DFT results

DFT-PBEsol run on orthorhombic ordered TiW0.5Mo0.5Si2 [Pmm2], hafnium-on-titanium substitution (next to 6 Si, 2 Ti and 4 W), 1 of 8 replaced finished: density of states within about 0.4 eV of the Fermi level = 0.452 states/eV per atom
DFT-PBEsol run on HfZrO4 [I41/a], (110) surface, 5.4 Å film finished: surface energy = 1.8 J/m2
PBE+D3(BJ) run on orthorhombic ordered CdBr1.5Cl0.5 [Fmm2] finished: energy of mixing from CdCl2 and CdBr2 in the P-4m2 structure = 1.465 meV/atom, hole mass (harmonic mean over directions) = 0.950 m_e
TPSS run on (101)-oriented tetragonal Hf2N2O surface [I4/mmm], t_film = 3.7 Å finished: electron affinity = 2.0 eV